Simulation summary

With r2SCAN, we obtain for Mo$_3$Fe$_3$C in Fd-3m a net magnetic moment μ of 1.08 Bohr magnetons per atom.
With r2SCAN, we obtain for Ba2Ir3O8 in C2/m an E$_f$ of -1.59 eV per atom.
Calculations on ScV$_2$O$_6$ in Cm with r2SCAN+U yield a maximum local magnetic moment of 0.70 Bohr magnetons, a magnetisation μ$_{0M}$ of 0.00 T and an energy of the lowest non-ferromagnetic order relative to the ferromagnetic state of -19 meV per magnetic atom.
With r2SCAN, we obtain for TlIn$_3$ in P4/mmm an incompressibility of 37 GPa.
With r2SCAN, we obtain for Ba$_3$Fe$_2$O$_6$(001) surface in I4/mmm a VBM depth below vacuum of 3.27 eV.
With r2SCAN, we obtain for CaZrV2O8 in I-4m2 an incompressibility of 147 GPa.
Calculations on K$_2$PdAs$_2$ in Cmcm with r2SCAN+rVV10 yield an E$_f$ of -0.61 eV per atom.
With r2SCAN, we obtain for Sc$_4$SeS$_3$ in Cmmm a net magnetic moment μ of 0.00 Bohr magnetons per atom.
Calculations on BaTi$_3$Nb$_4$O$_{17}$ in Cmcm with r2SCANh yield an optical permittivity ε$_{opt}$ of 5.07, a lowest zone-center optical phonon frequency of 10 cm-1 and an ω$_{max}$(Γ) with LO–TO splitting of 931 cm-1.
Calculations on kesterite Ag$_2$FeSnS$_4$ with r2SCAN yield a shear modulus of 16 GPa and a tensile modulus of 44 GPa.
Calculations on Ru$_2$FeSi(111) surface in Fm-3m with PBEsol yield a γ$_{surf}$ of 2.93 J m⁻².
With r2SCAN, we obtain for MgFeCo(001) surface in Imma a γ$_{surf}$ of 1.82 J m⁻².